| Formula | System | Theory | Remark | Result |
|---|---|---|---|---|
| glassy In₂O₃ | O atom (neighbours In at 2.04 Å (which has 5 O), In at 2.06 Å (6 O), In at 2.06 Å (5 O)), defect-free, quenched sample 2, 1 eV broadening, energy scale calibrated to ZnO's measured peak | LAK with a full core hole on r2SCAN geometries | not checked against measurements; a learned potential made the glass | O K-edge absorption cross section at the 1st of 3 peaks 0.67 Mb; cross section at the 2nd of 3 maxima in the O K-edge NEXAFS 0.88 Mb; O K-edge XAS peak height (absolute cross section, 3rd of 3 peaks) 0.91 Mb |
| amorphous In-Ga-Zn-O (In:Ga:Zn = 1:1:2) | O atom (of a hydroxyl; neighbours Zn at 1.92 Å (which has 4 O), Zn at 2.01 Å (4 O), In at 2.45 Å (6 O); H at 0.988 Å; 0.99 Å from the defect) at interstitial H (charge +1; as a hydroxyl; nearest metals Zn at 2.3 Å, Zn at 2.5 Å, Ga at 2.5 Å, In at 2.9 Å and Ga at 3.0 Å), 1 eV broadening, energy scale calibrated to ZnO's measured peak | LAK with a full core hole on r2SCAN geometries | not checked against measurements; a learned potential made the glass | O K-edge absorption cross section at the 1st of 2 peaks 1.54 Mb; cross section at the 2nd of 2 maxima in the O K-edge NEXAFS 0.36 Mb |
| amorphous In-Ga-Zn-O (In:Ga:Zn = 4:1:1) | O atom (neighbours Ga at 1.94 Å (which has 6 O), In at 2.16 Å (6 O), In at 2.26 Å (6 O), In at 2.55 Å (6 O)), defect-free, quenched sample 4, 1 eV broadening, energy scale calibrated to ZnO's measured peak | r2SCAN with half a core hole | not checked against measurements; a learned potential made the glass | O K-edge absorption cross section at the 1st of 2 peaks 0.92 Mb; cross section at the 2nd of 2 maxima in the O K-edge NEXAFS 0.98 Mb |
| amorphous InGaZnO4 of low density (4.75 g/cm³) | O atom (neighbours Ga at 1.84 Å (which has 4 O), Zn at 1.88 Å (3 O), Ga at 1.98 Å (3 O); 3.1 Å from the defect) at an O vacancy (charge 0; the missing O was bonded to 1 Ga and 2 Zn; nearest metals Ga at 1.5 Å, Zn at 1.7 Å, Zn at 2.8 Å, In at 3.1 Å and Ga at 3.6 Å), 1 eV broadening, energy scale calibrated to ZnO's measured peak | r2SCAN with a full core hole | not checked against measurements; a learned potential made the glass | O K-edge absorption cross section at the 1st of 3 peaks 1.26 Mb; cross section at the 2nd of 3 maxima in the O K-edge NEXAFS 0.89 Mb; O K-edge XAS peak height (absolute cross section, 3rd of 3 peaks) 0.55 Mb |
| amorphous In-Ga-Zn-O (In:Ga:Zn = 5:1:3) | O atom (neighbours Ga at 1.82 Å (which has 4 O), Ga at 1.83 Å (4 O), Zn at 2.05 Å (5 O)), defect-free, quenched sample 2, 1 eV broadening, energy scale calibrated to ZnO's measured peak | r2SCAN with half a core hole | not checked against measurements; a learned potential made the glass | O K-edge peak absorption cross section (single peak) 1.60 Mb |
| amorphous In-Ga-Zn oxide (In:Ga:Zn = 1:3:6) | O atom (neighbours Ga at 1.87 Å (which has 4 O), Zn at 1.95 Å (4 O), Zn at 2.10 Å (4 O), Zn at 2.11 Å (4 O)), defect-free, quenched sample 4, 1 eV broadening, energy scale calibrated to ZnO's measured peak | r2SCAN with a full core hole | not checked against measurements; a learned potential made the glass | O K-edge absorption cross section at the 1st of 4 peaks 1.41 Mb; cross section at the 2nd of 4 maxima in the O K-edge NEXAFS 0.88 Mb; O K-edge XAS peak height (absolute cross section, 3rd of 4 peaks) 0.40 Mb; maximum cross-section of the 4th of 4 peaks in the O K-edge absorption spectrum 0.43 Mb |
| amorphous indium-zinc oxide (1:1 In:Zn) | O atom (neighbours Zn at 2.06 Å (which has 4 O), Zn at 2.07 Å (5 O), In at 2.07 Å (5 O), In at 2.19 Å (5 O); 2.52 Å from the defect) at an O vacancy (charge +2; the missing O was bonded to 3 In and 1 Zn; nearest metals Zn at 2.1 Å, In at 2.4 Å, In at 2.6 Å, In at 2.7 Å and Zn at 2.8 Å), 1 eV broadening, energy scale calibrated to ZnO's measured peak | LAK with a full core hole on r2SCAN geometries | not checked against measurements; a learned potential made the glass | O K-edge absorption cross section at the 1st of 4 peaks 1.08 Mb; cross section at the 2nd of 4 maxima in the O K-edge NEXAFS 0.69 Mb; O K-edge XAS peak height (absolute cross section, 3rd of 4 peaks) 0.41 Mb; maximum cross-section of the 4th of 4 peaks in the O K-edge absorption spectrum 0.42 Mb |
| amorphous indium-gallium oxide (3:1 In:Ga) | O atom (of a hydroxyl; neighbours In at 2.18 Å (which has 5 O), In at 2.25 Å (5 O), In at 2.29 Å (6 O); H at 1.007 Å; 1.01 Å from the defect) at interstitial H (charge +1; as a hydroxyl; nearest metals In at 2.5 Å, In at 2.7 Å, In at 2.7 Å, Ga at 2.8 Å and Ga at 2.9 Å), 1 eV broadening, energy scale calibrated to ZnO's measured peak | r2SCAN with a full core hole | not checked against measurements; a learned potential made the glass; includes a lasting rearrangement of the glass | O K-edge absorption cross section at the 1st of 3 peaks 0.73 Mb; cross section at the 2nd of 3 maxima in the O K-edge NEXAFS 1.26 Mb; O K-edge XAS peak height (absolute cross section, 3rd of 3 peaks) 0.96 Mb |
| amorphous In-Ga-Zn-O (In:Ga:Zn = 2:1:2) | mean spectrum of 8 random O atoms, defect-free, quenched sample 1, 1 eV broadening, energy scale calibrated to ZnO's measured peak | r2SCAN with half a core hole | not checked against measurements; a learned potential made the glass | O K-edge absorption cross section at the 1st of 2 peaks 0.94 Mb; cross section at the 2nd of 2 maxima in the O K-edge NEXAFS 1.00 Mb |
| amorphous In-Ga-Zn-O (In:Ga:Zn = 4:2:3) | O atom (neighbours Zn at 1.97 Å (which has 5 O), In at 2.10 Å (6 O), Ga at 2.14 Å (5 O), In at 2.23 Å (6 O)), defect-free, quenched sample 2, 1 eV broadening, energy scale calibrated to ZnO's measured peak | r2SCAN with a full core hole | not checked against measurements; a learned potential made the glass | O K-edge absorption cross section at the 1st of 2 peaks 1.01 Mb; cross section at the 2nd of 2 maxima in the O K-edge NEXAFS 0.76 Mb |
| glassy Ga₂O₃ | O atom (neighbours Ga at 1.83 Å (which has 4 O), Ga at 1.87 Å (5 O), Ga at 2.19 Å (5 O)), defect-free, quenched sample 3, 1 eV broadening, energy scale calibrated to ZnO's measured peak | r2SCAN with half a core hole | not checked against measurements; a learned potential made the glass | O K-edge absorption cross section at the 1st of 5 peaks 1.12 Mb; cross section at the 2nd of 5 maxima in the O K-edge NEXAFS 0.88 Mb; O K-edge XAS peak height (absolute cross section, 3rd of 5 peaks) 0.63 Mb; maximum cross-section of the 4th of 5 peaks in the O K-edge absorption spectrum 0.54 Mb; maximum cross-section of the 5th of 5 peaks in the O K-edge absorption spectrum 0.55 Mb |
| amorphous In-Ga-Zn-O (In:Ga:Zn = 5:1:6) | mean spectrum of 8 random O atoms, defect-free, quenched sample 4, 1 eV broadening, energy scale calibrated to ZnO's measured peak | LAK with a full core hole on r2SCAN geometries | not checked against measurements; a learned potential made the glass | O K-edge absorption cross section at the 1st of 2 peaks 0.85 Mb; cross section at the 2nd of 2 maxima in the O K-edge NEXAFS 0.86 Mb |
| amorphous In-Ga-Zn-O (In:Ga:Zn = 2:1:1) | O atom (neighbours In at 2.08 Å (which has 5 O), In at 2.13 Å (6 O), In at 2.16 Å (5 O); 2.86 Å from the defect) at an O vacancy (charge 0; the missing O was bonded to 2 In and 2 Zn; nearest metals Zn at 1.6 Å, Zn at 1.9 Å, In at 2.1 Å, In at 2.5 Å and Ga at 3.4 Å), 1 eV broadening, energy scale calibrated to ZnO's measured peak | LAK with a full core hole on r2SCAN geometries | not checked against measurements; a learned potential made the glass | O K-edge absorption cross section at the 1st of 3 peaks 1.15 Mb; cross section at the 2nd of 3 maxima in the O K-edge NEXAFS 0.58 Mb; O K-edge XAS peak height (absolute cross section, 3rd of 3 peaks) 0.49 Mb |
| amorphous In-Ga-Zn oxide (In:Ga:Zn = 10:1:1) | O atom (neighbours In at 2.06 Å (which has 5 O), In at 2.08 Å (6 O), In at 2.18 Å (5 O)), defect-free, quenched sample 3, 1 eV broadening, energy scale calibrated to ZnO's measured peak | r2SCAN with half a core hole | not checked against measurements; a learned potential made the glass | O K-edge absorption cross section at the 1st of 4 peaks 1.05 Mb; cross section at the 2nd of 4 maxima in the O K-edge NEXAFS 0.94 Mb; O K-edge XAS peak height (absolute cross section, 3rd of 4 peaks) 0.50 Mb; maximum cross-section of the 4th of 4 peaks in the O K-edge absorption spectrum 0.50 Mb |
| amorphous In-Ga-Zn-O (In:Ga:Zn = 1:2:1) | O atom (neighbours Ga at 1.85 Å (which has 4 O), Ga at 1.87 Å (4 O), Zn at 1.99 Å (3 O); 2.55 Å from the defect) at an O vacancy (charge 0; the missing O was bonded to 1 In, 2 Ga and 1 Zn; nearest metals In at 1.4 Å, Ga at 1.8 Å, Zn at 2.5 Å, Ga at 2.5 Å and Ga at 3.5 Å), 1 eV broadening, energy scale calibrated to ZnO's measured peak | r2SCAN with half a core hole | not checked against measurements; a learned potential made the glass | O K-edge absorption cross section at the 1st of 2 peaks 1.22 Mb; cross section at the 2nd of 2 maxima in the O K-edge NEXAFS 0.63 Mb |
| amorphous In-Ga-Zn oxide (In:Ga:Zn = 1:3:2) | O atom (neighbours Ga at 1.81 Å (which has 4 O), Zn at 1.96 Å (4 O), In at 2.11 Å (5 O)), defect-free, quenched sample 2, 1 eV broadening, energy scale calibrated to ZnO's measured peak | LAK with a full core hole on r2SCAN geometries | not checked against measurements; a learned potential made the glass | O K-edge absorption cross section at the 1st of 3 peaks 0.74 Mb; cross section at the 2nd of 3 maxima in the O K-edge NEXAFS 0.80 Mb; O K-edge XAS peak height (absolute cross section, 3rd of 3 peaks) 0.92 Mb |
| amorphous indium-gallium oxide (1:1 In:Ga) | O atom (neighbours Ga at 1.84 Å (which has 4 O), Ga at 1.84 Å (4 O), In at 2.08 Å (5 O)), defect-free, quenched sample 4, 1 eV broadening, energy scale calibrated to ZnO's measured peak | LAK with a full core hole on r2SCAN geometries | not checked against measurements; a learned potential made the glass | O K-edge absorption cross section at the 1st of 2 peaks 1.23 Mb; cross section at the 2nd of 2 maxima in the O K-edge NEXAFS 0.76 Mb |
| amorphous In-Ga-Zn oxide (In:Ga:Zn = 3:1:1) | O atom (neighbours Ga at 2.01 Å (which has 5 O), In at 2.20 Å (5 O), In at 2.20 Å (5 O), In at 2.27 Å (5 O)), defect-free, quenched sample 3, 1 eV broadening, energy scale calibrated to ZnO's measured peak | r2SCAN with a full core hole | not checked against measurements; a learned potential made the glass | O K-edge absorption cross section at the 1st of 3 peaks 1.01 Mb; cross section at the 2nd of 3 maxima in the O K-edge NEXAFS 0.71 Mb; O K-edge XAS peak height (absolute cross section, 3rd of 3 peaks) 0.43 Mb |
| amorphous In-Ga-Zn oxide (In:Ga:Zn = 3:1:2) | mean spectrum of 8 random O atoms, defect-free, quenched sample 1, 1 eV broadening, energy scale calibrated to ZnO's measured peak | r2SCAN with a full core hole | not checked against measurements; a learned potential made the glass | O K-edge absorption cross section at the 1st of 2 peaks 0.92 Mb; cross section at the 2nd of 2 maxima in the O K-edge NEXAFS 0.72 Mb |